- zinc-blende mercury telluride: r2SCAN+D4 ω_TO(Γ) 104 cm⁻¹ [experiment: zone-centre TO phonon = 14.6 meV, or 118 cm⁻¹ (zincblende, 4 K)]
- manganosite (manganese(II) oxide): PBE+U ω_TO(Γ) 230 cm⁻¹ [experiment: zone-centre TO phonon = 262 cm⁻¹ (infrared reflectivity oscillator fit)]